Calculated properties

WC predicts that TaCu3 [P63/mmc] has a density of states within about 0.2 eV of the Fermi energy of 0.811 states/eV per atom.

HSE06 predicts that BiAuSr [No. 187] has a density of states within about 0.2 eV of the Fermi energy of 0.168 states/eV per atom, an average electron speed at the Fermi level of 4.306 10⁵ m/s, a Voigt–Reuss–Hill shear modulus of 20.17 GPa, a polycrystalline Young's modulus (Hill) of 52.67 GPa, a second-order elastic constant C<sub>11</sub> of 104.6 GPa and a second-order elastic constant C<sub>12</sub> of 58.18 GPa.

r2SCAN gives TiMnPdCd [Pmmm] (+0.75% biaxial strain in the (010) plane) (remark: doubtful) a density of states within about 0.2 eV of the Fermi energy of 0.686 states/eV per atom, an average electron speed at the Fermi level of 3.639 10⁵ m/s, a spin polarization ratio near the Fermi energy of -22.87 % and a largest atomic spin magnetic moment of 3.250 μB.

WC predicts that PdMo [No. 51] (+4.5% biaxial strain parallel to (100)) has a density of states within about 0.2 eV of the Fermi energy of 0.905 states/eV per atom and an average electron speed at the Fermi level of 3.232 10⁵ m/s.

r2SCAN gives MoP2 [Cmc21] (at 3 GPa) a density of states within about 0.2 eV of the Fermi energy of 0.156 states/eV per atom.

OFR2 predicts that CoGeNi<sub>2</sub>Si<sub>4</sub> [No. 25] (remark: doubtful: the average over energy may be far from the value at the Fermi level itself, and can even change the other way) has a density of states within about 0.2 eV of the Fermi energy of 0.427 states/eV per atom.

HSE06 gives TiB [No. 62] (+4.5% [100] uniaxial strain) a density of states within about 0.2 eV of the Fermi energy of 0.343 states/eV per atom, a strain energy of 27.22 meV atom⁻¹ and a uniaxial stress (tension positive) of 17.98 GPa.

r2SCAN gives TaSn2S6 [R-3] a density of states within about 0.2 eV of the Fermi energy of 0.222 states/eV per atom.